First-principles data

When the reaction AlH(EtCp)* → Al(EtCp)* + H* on Al-terminated Ni2Al3(10-11) is calculated with optB88-vdW//rev-vdW-DF2 (remark: this method puts whole depositions too far uphill), the reaction energy (each species adsorbed separately) is -0.22 eV.

When the ligand transfer F* + AlCl(CH3)2 → Cl* + AlF(CH3)2, which hands Cl to a top Al atom (originally bonded to 5 F) on alpha-AlF3 (01-12), 5-fold coordinated site (1.92 nm² surface cell) is calculated with RPBE//r2SCAN+rVV10 (remark: not checked against measurements; the ligand ends on another atom), the reaction energy (from the separated reactants to the separated products) is 0.21 eV.